First-principles data

With r²SCAN, we obtain for the neutral N vacancy in Si15O8N14 (#36) (under nitrogen-rich conditions) a defect formation energy of 5.8 eV.
With r2SCAN+rVV10, we obtain for the neutral Se vacancy in InKSe (#63) (under selenium-rich conditions) a defect formation energy of 3.1 eV.
Calculations on a neutral Te vacancy in NaSr4GaAs2Te3 (P21/c) (Te-rich) with r2SCAN+rVV10 yield a defect formation energy of 4.5 eV.
With r²SCAN, we obtain for a neutral Zr vacancy in LiScZr15O31 (P1) (Zr-rich) a defect formation energy of 1.6 eV.
Calculations on a neutral O vacancy in BaGd2O4 (Pnma) (O-rich) with r²SCAN yield a defect formation energy of 6.8 eV.
Calculations on the neutral Bi vacancy in NiBi2O4 (#135) (under bismuth-rich conditions) with r²SCAN yield a defect formation energy of 4.0 eV.
With r²SCAN, we obtain for the neutral N vacancy in Sr3BN3 (#123) (under nitrogen-rich conditions) a defect formation energy of 2.6 eV.
With r²SCAN, we obtain for the neutral O vacancy in PdBi3Ge2O11 (#48) (under oxygen-rich conditions) a defect formation energy of 0.1 eV.
With r2SCAN+rVV10, we obtain for the neutral Ba vacancy in PdBa2O3 (#71) (under barium-rich conditions) a defect formation energy of 6.8 eV.
Calculations on a neutral Cd vacancy in Cs2Cd3S4 (Ccce) (Cd-rich) with r2SCAN+rVV10 yield a defect formation energy of 3.1 eV.
Calculations on a neutral Pt vacancy in BaPt5 (P6/mmm) (Pt-rich) with r²SCAN yield a defect formation energy of 0.9 eV.
With HSE06, we obtain for the neutral O vacancy in ZrMg3Li2O6 (#70) (under oxygen-rich conditions) a defect formation energy of 6.9 eV.
Calculations on the neutral Al vacancy in Al4Zr2C5 (#166) (under aluminum-rich conditions) with r²SCAN yield a defect formation energy of 3.2 eV.
With r²SCAN, we obtain for a neutral O vacancy in Bi5Ir2O12 (C2/m) (O-rich) a defect formation energy of 1.5 eV.
Calculations on the neutral Cu vacancy in AlCuGeSiP4 (#82) (under copper-rich conditions) with r²SCAN yield a defect formation energy of 1.8 eV.
Calculations on the neutral O vacancy in AlFeLa2O6 (#148) (under oxygen-rich conditions) with r2SCAN+U yield a defect formation energy of 5.1 eV.
With r²SCAN, we obtain for the neutral Cd vacancy in Cd2Cs2O3 (#11) (under cadmium-rich conditions) a defect formation energy of 3.9 eV.
Calculations on the neutral O vacancy in Ga4Ag3O8 (#166) (under oxygen-rich conditions) with r²SCAN yield a defect formation energy of 0.1 eV.
Calculations on a neutral O vacancy in W(AsO3)(AsO4) (P213) (O-rich) with r2SCAN+U yield a defect formation energy of 0.6 eV.
With r²SCAN, we obtain for the neutral Cu vacancy in Al6Cu7Rh (#156) (under copper-rich conditions) a defect formation energy of 0.3 eV.
With r²SCAN, we obtain for the neutral Pt vacancy in Au3Pt2Ba (#191) (under platinum-rich conditions) a defect formation energy of 0.3 eV.
Calculations on a neutral Cu vacancy in L10 CuAu (P4/mmm) (Cu-rich) with r²SCAN yield a defect formation energy of 0.5 eV.
Calculations on the neutral S vacancy in BiLa3O2S4 (#11) (under sulfur-rich conditions) with r2SCAN+rVV10 yield a defect formation energy of 2.4 eV.
Calculations on the neutral Al vacancy in V2Al3Lu3O12 (#230) (under aluminum-rich conditions) with r²SCAN yield a defect formation energy of 5.0 eV.